| crystal | case | theory | remark | s-projected atomic spin population (PAW sphere) [electrons] | α minus β p-electron population in the atom's PAW sphere [electrons] | d component of the site-projected spin magnetisation (PAW sphere) [electrons] |
|---|---|---|---|---|---|---|
| amorphous InGaZnO4 | Ga atom (neighbours O at 1.82, 1.85, 1.89 and 1.95 Å; nearest metal Ga at 3.03 Å; 2.82 Å from the defect) at interstitial H (charge 0; as H on metal; nearest metals Zn at 1.7 Å, Ga at 2.2 Å, Zn at 2.8 Å, Ga at 2.8 Å and Ga at 3.0 Å) | r2SCAN meta-GGA | a learned potential made the glass; this form is never the stable one in HSE06 | -0.003 | -0.003 | 0.002 |